First-principles data

r2SCAN+rVV10//rev-vdW-DF2 run on dissociation of adsorbed Ni(CH2CHCH2)2 into adsorbed Ni(CH2CHCH2)(CH2CCH2) and H on the Cl-covered, Si-terminated NiSi2(111) surface (7.8 Cl nm⁻²), slab cell with a surface area of 1.15 nm² (remark: the same calculation in rev-vdW-DF2 missed its lab check on clean surfaces' barriers; the surface itself rearranges; the layer rearranges into a higher form than its reference, and a lower one may exist; it binds differently on the clean surface) finished: ΔETS relative to the clean surface (gas-phase reference for both) = 3.59 eV
RPBE//rev-vdW-DF2 run on the reaction MoOF4* → MoOF3* + F* on Mo(110) precovered with 10.7 Si per nm², 1.12 nm² cell (remark: it binds differently on the clean surface) finished: ΔETS relative to the clean surface (gas-phase reference for both) = 1.55 eV
r2SCAN+rVV10//rev-vdW-DF2 run on HCOOH* → CHOH* + O* on Cp-precovered Rh(111) (1.9 Cp/nm²), slab cell with a surface area of 1.57 nm² (remark: the same calculation in rev-vdW-DF2 missed its lab check on clean surfaces' barriers; the slab's lower magnetic state isn't used; the clean surface's cell may differ in width) finished: ΔETS relative to the clean surface (gas-phase reference for both) = -0.05 eV
RPBE//rev-vdW-DF2 run on the reaction SiH2Cl2* → SiHCl2* + H* on Si-terminated TaSi2(10-12) precovered with 17.7 Ta per nm², 1.53 nm² cell (remark: the layer has a lower arrangement that the search missed; the barrier may be far too high, as the path may not begin at the reactant's lowest pose; the saddle is mainly another motion than the bond's breaking; the clean surface's value is doubtful; further bonds break past the saddle; it binds differently on the clean surface) finished: ΔETS relative to the clean surface (gas-phase reference for both) = -0.02 eV
r2SCAN+rVV10//rev-vdW-DF2 run on reaction Ir(C2H4)2(acac)* → Ir(C2H4)2* + acac* on Ir(211) precovered with 2.2 Si per nm², 1.82 nm² cell, acac: acetylacetonate (remark: the same calculation in rev-vdW-DF2 missed its lab check on clean surfaces' barriers; the clean surface's value is doubtful; it binds differently on the clean surface) finished: ΔETS relative to the clean surface (gas-phase reference for both) = 0.03 eV
RPBE//rev-vdW-DF2 run on reaction Co(acac)2* → Co(CH3C(O)CHC(CH2)O)(acac)* + H* on Co/Si-terminated CoSi(100) precovered with 6.4 Cl per nm², 1.56 nm² cell, acac: acetylacetonate (remark: it binds differently on the clean surface) finished: ΔETS relative to the clean surface (gas-phase reference for both) = 2.20 eV
optB88-vdW//rev-vdW-DF2 run on reaction Ru(Me-amd)2(CO)2* → Ru(Me-amd)(CO)2* + Me-amd* on Ru(0001) precovered with 5.0 CH3 per nm², 1.59 nm² cell, Me-amd: N,N'-dimethylacetamidinate (remark: the same calculation in rev-vdW-DF2 missed its lab check on clean surfaces' barriers; the clean surface was searched harder than the layer; DFT didn't follow the whole path; it binds differently on the clean surface) finished: ΔETS relative to the clean surface (gas-phase reference for both) = 2.47 eV
rev-vdW-DF2 run on *TiBr4 + *H → *TiBr3 + *HBr on C54-TiSi2(111), Si-terminated, with 17.6 H/nm² preadsorbed, slab cell with a surface area of 1.36 nm² (remark: this method missed its lab check on clean surfaces' barriers; the layer has a lower arrangement that the search missed; the barrier may be too high, as the path starts above the reactants' lowest state; the surface itself rearranges; the layer rearranges into a higher form than its reference, and a lower one may exist; the search may have missed a lower arrangement of the layer; may include a further rebuilding of the surface; the path's real top is probably higher; only an estimate, as no saddle converged; it binds differently on the clean surface) finished: ΔETS relative to the clean surface (gas-phase reference for both) = 1.48 eV
RPBE//rev-vdW-DF2 run on surface step AlH(CH3)2(ads) → AlH(CH3)(ads) + CH3(ads) on Al/Ir-terminated IrAl(110) with a preadsorbed PF3 coverage of 2.9 nm⁻², slab cell with a surface area of 1.02 nm² (remark: the layer rearranges into a higher form than its reference, and a lower one may exist; the clean surface was searched harder than the layer) finished: ΔETS relative to the clean surface (gas-phase reference for both) = 0.63 eV
r2SCAN+rVV10//rev-vdW-DF2 run on reaction Al(N(CH3)2)3* → Al(N(CH3)2)2* + N(CH3)2* on Al/Ni-terminated NiAl(110) precovered with 4.3 N(CH3)2 per nm², slab cell with a surface area of 1.64 nm² (remark: the same calculation in rev-vdW-DF2 missed its lab check on clean surfaces' barriers; the barrier may be far too high, as the path may not begin at the reactant's lowest pose; the saddle has no imaginary mode on a rigid slab; the layer rearranges into a higher form than its reference, and a lower one may exist; the search may have missed a lower arrangement of the layer; it binds differently on the clean surface) finished: ΔETS relative to the clean surface (gas-phase reference for both) = 3.50 eV
optB88-vdW//rev-vdW-DF2 run on reaction SiH2Cl2* → SiHCl2* + H* on Si-terminated CoSi2(111) precovered with 3.6 CO per nm², slab cell with a surface area of 1.12 nm² (remark: the same calculation in rev-vdW-DF2 missed its lab check on clean surfaces' barriers; the clean surface's value is doubtful; it binds differently on the clean surface) finished: ΔETS relative to the clean surface (gas-phase reference for both) = 0.38 eV
optB88-vdW//rev-vdW-DF2 run on reaction Ru(acac)2(CO)2* → Ru(CH3C(O)CC(CH3)O)(acac)(CO)2* + H* on Al-terminated RuAl(100) precovered with 2.5 CH3 per nm², 1.61 nm² cell, acac: acetylacetonate (remark: the same calculation in rev-vdW-DF2 missed its lab check on clean surfaces' barriers; the barrier may be far too high, as the path may not begin at the reactant's lowest pose; the clean surface was searched harder than the layer) finished: ΔETS relative to the clean surface (gas-phase reference for both) = 0.13 eV